Computed values

We ran r2SCAN+rVV10 with HSE06 band edges on a bilayer with PtTeS on top of MoS₂ and found that its conduction band offset E_c(PtTeS) − E_c(MoS₂) is -1.067 eV.